Calculated properties

Q: What does scalar-relativistic r2SCAN give for an isolated neutral Hf–Hg atom pair (different orbitals for different spins, lowest state found)?
A: The N↑ − N↓ at 1 Å separation is 4, the N↑ − N↓ at 1.1 Å separation is 4, the N↑ − N↓ at 1.2 Å separation is 4, the N↑ − N↓ at 1.3 Å separation is 4, the N↑ − N↓ at 1.4 Å separation is 4 and the N↑ − N↓ at 1.5 Å separation is 4.